Simulation summary

WC predicts that cubic Ti3Sn in Pm-3m ((001) biaxial strain, ε = -1.6%) has a volume per atom of 17.3 A^3/atom. DFT-LDA predicts that CaYIrRh3 in R3m (+1.2% shear strain between [0001] and [1-100]) has a theoretical band gap of 0.00 eV. CAM-B3LYP gives trigonal Mg2HgZn3O6 in P3m1 a theoretical band gap of 4.06 eV. HSE predicts that trigonal Sc2CH2 in P-3m1 ((0001) biaxial strain, ε = +0.5%) has a density of electronic states g(E) within roughly 0.2 eV on either side of the Fermi level of 0.083 states/eV per atom, a strain energy E_s of 0.502 meV/atom and an average of the two in-plane principal stresses (tension taken as positive) of 1.478 GPa. GGA-PBEsol predicts that cubic Ti3Pt in Pm-3n has a bulk resistivity at room temperature of 68.0 μΩ-cm. MACE-MPA-0 (machine-learned potential) predicts that Sc2AlN3 in P-3m1 (-1.5% biaxial strain in the (0001) plane) has a strain energy E_s of 7.934 meV/atom and an average of the two in-plane principal stresses (tension taken as positive) of -8.265 GPa. r²SCAN predicts that rhombohedral Li3MgZn6Al2 in R3m has an E_form of -0.17 eV per atom. r²SCAN predicts that Ti2NbAl3 in P-3m1 has a density of electronic states g(E) within roughly 0.2 eV on either side of the Fermi level of 0.595 states/eV per atom, a Drude plasma energy ħω_p averaged over directions of 3.454 eV, an in-plane Drude plasma frequency of 3.179 eV, a bare c-axis plasma frequency ω_p,c of 3.946 eV, a (ρλ)_avg over directions of 16.93 10⁻¹⁶ Ω m² and a resistivity–mean free path product in the basal plane of 19.04 10⁻¹⁶ Ω m². r²SCAN gives tetragonal TiAuSi2 in P4/mmm a density of electronic states g(E) within roughly 0.2 eV on either side of the Fermi level of 0.498 states/eV per atom, an average v_F of 4.479 10⁵ m/s, a Drude plasma energy ħω_p averaged over directions of 5.270 eV, an in-plane Drude plasma frequency of 4.992 eV, a bare c-axis plasma frequency ω_p,c of 5.788 eV and a (ρλ)_avg over directions of 11.26 10⁻¹⁶ Ω m². RPA@r2SCAN gives Zn3CuO4 in Pm-3m an E_form of -1.35 eV per atom. HISS+SOC gives 2H-barium nickelate in P63/mmc (uniaxial strain ∥ [0001]: -3%, transverse dimensions constant) a theoretical band gap of 3.87 eV. In the lab, unstrained AlN (wurtzite, P63mc) shows a refractive index of 2.15 (300 K, infrared). HSE06+BSE gives AlN in Fm-3m (-2.4% biaxial strain in the (001) plane) a 589 nm refractive index with excitonic contributions included of 2.351.